Calculated properties

crystal & symmetry & functional & result \\
\hline
Ca2RhCu3 & R-3m & DFT-r2SCAN & bulk modulus 90 GPa \\
BaVF5 & P212121 & DFT-HSE06 & calculated min. direct gap 3.68 eV \\